{"compound": "C₄H₁₀Cl₂N₁₀Zn", "space_group": "#15", "system": "biaxially strained by +2.4% in the (001) plane", "method": "r²SCAN+D3(BJ)", "energy relative to the unstrained cell [meV/atom]": 0.890, "mean in-plane stress, positive in tension [GPa]": 0.520}
{"compound": "Hf₂S₃Se₃Ti", "space_group": "#146", "method": "r²SCAN+rVV10", "calculated band gap [eV]": 0.5}
{"compound": "Ga₃In₃PSb₅", "space_group": "#25", "system": "biaxially strained by -3.6% in the (001) plane", "method": "HSE", "calculated band gap [eV]": 0.0}
{"compound": "Co₂HfSn", "space_group": "#221", "method": "MS-B86bl", "spin polarisation near the Fermi level [%]": 63.83, "largest spin moment on one atom [μB]": 1.158}
{"compound": "Al₂GaHf₃Ir₂Pd", "space_group": "#38", "method": "LAK", "energy of formation [eV per atom]": -0.9}
{"compound": "Co4Pd3", "space_group": "C2/m", "system": "spins ferromagnetic", "method": "r²SCAN", "density of states within about 0.2 eV of the Fermi level [states/eV per atom]": 0.781, "spin polarisation near the Fermi level [%]": -67.70, "largest spin moment on one atom [μB]": 2.012}
{"compound": "Lu₂NbO₈Ta", "space_group": "#2", "method": "GGA-PBEsol", "hole mass (harmonic mean over directions) [m_e]": 1.728}
{"compound": "Mn₄Ti₅W", "space_group": "#123", "system": "at 4 gigapascals", "method": "GGA-PBEsol", "bulk modulus [GPa]": 216}
{"compound": "CuGe₂Mg₄Pd", "space_group": "#187", "system": "-1% strain applied along the [1-100] axis", "method": "r²SCAN", "mean transverse strain [%]": 0.382}
{"compound": "BInZr₂", "space_group": "#166", "method": "GGA-PBEsol", "energy of formation [eV per atom]": -0.5}
{"compound": "Ni₄S₄Sn", "space_group": "#121", "method": "GGA-PBEsol", "remark": "without LO-TO splitting", "top optical phonon [cm⁻¹]": 392}
{"compound": "CSc₄", "space_group": "#64", "system": "keeping the Sc₄O lattice", "method": "WC", "density of states within about 0.2 eV of the Fermi level [states/eV per atom]": 1.641}
{"compound": "Ge2H4O2SSe", "space_group": "Pc", "method": "HISS", "mean electron mass [electron masses]": 0.70}
{"compound": "Be₃Hg₂SSe₄", "space_group": "#160", "method": "PET-MAD-S 1.6 (machine-learned potential)", "shear modulus (Hill average) [GPa]": 24.91, "Young's modulus (Hill average) [GPa]": 65.78, "elastic constant C11 [GPa]": 92.94, "elastic constant C12 [GPa]": 36.86, "elastic constant C13 [GPa]": 37.97, "elastic constant C33 [GPa]": 150.2}
{"compound": "Al₇NP₆", "space_group": "#119", "method": "PET-MAD-S 1.6+D3(BJ) (machine-learned potential)", "volume [Å³ per atom]": 18}
{"compound": "At₂Cl₂Cs₂Sn", "space_group": "#139", "system": "at 1 gigapascals", "method": "SCAN", "hole mass (harmonic mean over directions) [m_e]": 0.293}
{"compound": "TaU₂", "space_group": "#191", "method": "OFR2", "volume [Å³ per atom]": 19}
{"compound": "Bi2VAsO8", "space_group": "I-4", "method": "TASK", "hole mass (harmonic mean over directions) [m_e]": 1.195, "median energy of the optical transitions [eV]": 7.332}
{"compound": "Bi₂CsO₅Rb", "space_group": "#1", "method": "r²SCAN", "remark": "doubtful", "hole mass (harmonic mean over directions) [m_e]": 1.245}
{"compound": "MnN₂Pd", "space_group": "#122", "method": "AM05", "density of states within about 0.2 eV of the Fermi level [states/eV per atom]": 0.788}
{"compound": "BaCa₄Sr₄", "space_group": "#139", "method": "PBEsol+D3", "density of states within about 0.2 eV of the Fermi level [states/eV per atom]": 1.239}
{"compound": "AgBaLaS₃", "space_group": "#63", "method": "r²SCAN-L", "volume [Å³ per atom]": 26}
{"compound": "niobium diselenide", "space_group": "#12", "method": "rev-vdW-DF2", "energy of formation [eV per atom]": -0.9}
{"compound": "niobium monotelluride", "space_group": "#194", "method": "PET-OMat-S (machine-learned potential)", "volume [Å³ per atom]": 24}